DFT results

Within PBEsol, ordered In₀.₄Al₀.₆N in R-3m, no. 166 (at 7.5 gigapascals) is found to have a volume of 9.7 Å³/atom.